compound, space group, case, theory, result
orthorhombic TiNi6Al, "Pmm2, No. 25", in the unit cell of TiCu6Al, PBEsol+SOC, density of states within about 0.2 eV of the Fermi energy 1.015 states/eV per atom
tetragonal CoNi12Li3, "P4/mmm, No. 123", -, r2SCAN, elastic stiffness constant C13 135.9 GPa; elastic stiffness constant C33 207.3 GPa; elastic stiffness constant C44 114.8 GPa; largest single-site spin moment (m_max) 2.095 μB; νH 0.300; polycrystalline longitudinal sound velocity 5.806 km s⁻¹